Mn3Ni11O16 (space group C2/m) by r2SCAN+U -> shear modulus G 93 GPa, Young's modulus of elasticity 238 GPa
CsLi17VSb5S24 (space group P1) by r2SCAN+rVV10 -> surface area fraction of the dominant form on the equilibrium crystal shape 59 %
Be3GeTe5 (space group P1) by r2SCAN+rVV10 -> ρ 5.29 g/cm3, decomposition energy ΔE_d (compound minus competing phases) 45 meV atom⁻¹, cohesive energy per atom 3.42 eV per atom
V2Ti3O9 (space group C2/c) by HSE06 -> volume per atom 10.3 Å^3/atom